Simulation summary

Si-I, substitutional In dopant, charge -1, no free-carrier scattering, 1e20 defects/cm³ / r²SCAN + T-matrix and Boltzmann transport (remark: this method missed its lab check on dopants that give free carriers) / lattice thermal conductivity κ_L at 200 K 102 W/m-K / lattice thermal conductivity κ_L at 400 K 58.1 W/m-K / lattice thermal conductivity κ_L at 600 K 41.6 W/m-K
*CCN → *C2 + *N on the Al/Ir-terminated IrAl(110) facet / optB88-vdW//rev-vdW-DF2 (remark: not checked against measurements) / reaction energy at infinite separation of the adsorbed species -0.14 eV
hydrogenated amorphous silicon, with 10% H (modelled as H12Si108), reaction Si-H + H2 → Si-H + H2 of one molecule with one Si-H bond, at one 1.49 Å bond picked as typical, with the attacked Si bonded to 1 H and 3 Si, and the leaving H to 1 Si, in the product / r²SCAN+rVV10 (remark: a learned potential made the glass) / distance of the molecule's attacking hydrogen atom from the attacked silicon atom 1.49 Å
gas-phase dissociation SnEtCl → SnCl + C2H5 / CCSD(T)//ωB97X-D3(BJ) (remark: not checked against measurements) / energy required to break the bond at T = 0 K 2.20 eV
electron-attachment-induced NH2 loss from gas-phase SiF(NH2)3 giving SiF(NH2)2⁻ / CCSD(T)//ωB97X-D3(BJ) (remark: not checked against measurements) / thermodynamic energy threshold E_thr at 0 K 3.77 eV
K2Hg7 (P-3m1), r2SCAN structure / PBEsol + Boltzmann transport with a constant mean free path (remark: not checked against measurements) / three-axis average of the transverse orbital MR at a field-mean free path product of 100 T nm 3.1 % / three-axis average of the transverse orbital MR at a field-mean free path product of 1000 T nm 68 % / orbital Δρ/ρ (B ∥ I, three-axis average, Bℓ = 100 T nm) 1.3 % / orbital Δρ/ρ (B ∥ I, three-axis average, Bℓ = 1000 T nm) 21 %
amorphous Si3N4 surface with 4.3 NH2 nm⁻² and 4.3 NH nm⁻², reaction RuO4 → RuO4* (in which the surface's Si-N bond parts) at a full inhibitor layer of butyltrihydroxysilane (bound by Si(nBu)(OH)3 + NH2* → SiC4H11O3* + NH3; 3.4 per nm²), 1.16 nm² cell, gas at 10 Pa / transition-state theory on optB88-vdW//r²SCAN+rVV10 (remark: not checked against measurements; a structure isn't fully relaxed; from a constrained structure, not a true saddle; its edge-sharing tetrahedra may be unusually reactive; its electronic state is in doubt; one patch of a glass that a learned potential made; the final products' energy is unknown; the slab has a lower form; with estimated vibrations) / base-10 logarithm of the per-site net rate in s⁻¹ at 150 °C, assuming no competing reactions -33.8 / base-10 logarithm of the per-site net rate in s⁻¹ at 250 °C, assuming no competing reactions -27.1 / base-10 logarithm of the per-site net rate in s⁻¹ at 350 °C, assuming no competing reactions -22.5
CaF⁺ + F dissociation pathway of isolated CaF2⁺ / ωB97M-V//ωB97X-D3(BJ) (remark: not checked against measurements) / dissociation energy at 0 K 0.88 eV
B-Nb2O5 (C2/c), interstitial Mo atom / DD-RSH-CAM (remark: the guest may have taken a host atom's site) / nearest-neighbour distance d_NN of Mo (neighbour: O), charge +5 1.76 Å
a-SiCN:H (21 at.% H, Si46N32C26H28), one H2O molecule, at one cell's bottleneck, in a ring of 4 Si, 3 C and 1 N atoms, centred 1.4 Å from the nearest atom of the undisturbed glass, closest contact H to C 1.51 Å / r²SCAN+rVV10 (remark: not checked against measurements; the glass is a bond-switching model; for the intact gas, which may also react with the glass; a lower path may be missing) / bottleneck energy of the easiest permeation path through the glass, relative to the permeant in vacuum 5.34 eV / E_a for diffusion (highest transition state on the easiest route through the glass vs. the most stable site) 5.90 eV / ΔE_ZPE for the barrier to permeation 0.13 eV
the reaction Al(CH3CH(CH2)CH3)2* + CuI* → Al(CH3CH(CH2)CH3)2I* + Cu* on Al-terminated θ-CuAl2(001) / RPBE//rev-vdW-DF2 (remark: this method puts whole depositions too far uphill; the surface itself rearranges) / reaction energy at infinite separation of the adsorbed species 0.35 eV
ferroelectric LiNbO3, P dopant on a Li site, with the pure elements as reservoirs / r²SCAN with HSE06 band edges (remark: not checked against measurements) / E_form (E_F at midgap) -0.48 eV / stable charge state q at midgap E_F 4 e
monoclinic (P21/c) HfO2 with Al on 6.25% of the cation sites and compensating vacancies on 1.56% of the O sites, clamped to the polar phase's (001) plane at -1% biaxial strain, in its own lowest orientation, one quasi-random Hf30Al2O63 cell / r²SCAN+rVV10 (remark: not checked against measurements) / ΔE relative to the polar Pca2_1 film -30.6 meV per formula unit
single V atom on freestanding monolayer h-BN with one B vacancy / r²SCAN+rVV10 (remark: not checked against measurements; leaving the opening costs more) / through-sheet diffusion barrier from where the atom lands 1.22 eV
Ir(MeCp)(chd) adsorbed on Ir(111) precovered with 3.7 NH per nm², 1.61 nm² cell, chd: 1,3-cyclohexadiene / RPBE//rev-vdW-DF2 (remark: the same calculation in rev-vdW-DF2 missed its lab check on clean surfaces; the search may have missed a lower arrangement of the layer; it binds differently on the clean surface) / ΔE_ads relative to the clean surface (positive = weaker adsorption) -0.17 eV
cubic diamond (C), C interstitial complexed with an interstitial H atom, charge 0, spin 1/2, about Cs symmetry / HSE06 / total spin population on the C atoms 1.00 electrons / total spin population on the H atoms 0.00 electrons
RhCl(PF3)2_ads + SiCl3_ads → Rh(PF3)2_ads + SiCl4_ads over MnP-type RhSi(011) with Si termination (cell axes b < a < c) / RPBE//rev-vdW-DF2 (remark: further bonds break past the saddle) / activation energy relative to the separately adsorbed reactants 1.24 eV
clean GaAs(001) β2(2×4), reaction Ga(CH3)3(g) → Ga(CH3)2* + CH3* (dissociative adsorption) at the two atoms of one dimer (bare As and bare As), the dimer is a top one, 2.55 nm² cell / transition-state theory on HSE06-D3(BJ)//r²SCAN+rVV10 (remark: r2SCAN+rVV10 missed its lab check on barriers; a barrierless path may exist) / log10 of the rate in s⁻¹ per unoccupied site for gas-phase reactant at 1 Torr crossing the barrier at 400 °C -4.3 / log10 of the rate in s⁻¹ per unoccupied site for gas-phase reactant at 1 Torr crossing the barrier at 550 °C -3.3 / log10 of the rate in s⁻¹ per unoccupied site for gas-phase reactant at 1 Torr crossing the barrier at 700 °C -2.6 / log10(k/s⁻¹) from the adsorbed state at 400 °C 2.4 / log10(k/s⁻¹) from the adsorbed state at 550 °C 4.3 / log10(k/s⁻¹) from the adsorbed state at 700 °C 5.6
ionizing collision of an electron with a free GaFI2 molecule producing GaFI + I⁺ + 2e / PBE0-D3(BJ)//ωB97X-D3(BJ) (remark: not checked against measurements) / thermodynamic energy threshold E_thr at 0 K 13.18 eV
amorphous HfO2 with one added Ru atom, charge 0, mean over cells' lowest sites / r2SCAN (remark: not checked against measurements; a learned potential made the glass) / formation energy in the Ru-rich limit (bulk Ru reference) 3.02 eV / solution energy relative to an isolated Ru atom -3.25 eV
Rh (Fm-3m), off-center O on Rh's site / LAK + defect scattering theory / dilute-limit defect resistivity per at.% 3.89 μΩ cm per at.%
WF4(NCO) + F channel of gas-phase WF5(NCO) dissociation / r²SCAN-D4//ωB97X-D3(BJ) (remark: not checked against measurements) / energy required to break the bond at T = 0 K 5.22 eV
hydroxylated α-Al2O3(0001), with 15.3 bridging OH per nm², band of the bend of OH bonded to two Al (one mode per cell) at the reacting site after the step O-MoF5* + H2O → O-MoF4(OH)* + HF (earlier: MoF6 binds at O-H and loses F as HF), 1.4 nm² cell / PBEsol (remark: not checked against measurements; the product may have lower forms; less sure, as it couples to atoms that were held; rough, from few k-points) / sum of the two in-plane components of the infrared intensity per cell 300 km/mol
AlMeCl2 adsorbed on amorphous HfO2 with 6.7 OH per nm², coverage 0.84 per nm², intact / r²SCAN+rVV10 (remark: partly dissociated, with a bond stretched by over 18%; one small patch, and a learned potential made the glass) / adsorption-induced deformation energy of the surface 1.75 eV / adsorbate distortion energy 2.44 eV / interaction energy (E_int) of the distorted fragments, adsorbate and surface -6.93 eV / non-local dispersion part of the adsorption energy -0.42 eV